Calculated properties

Within r²SCAN, CsTaMoO6 (Ima2) is found to have a net magnetic moment of 0.00 μB per atom.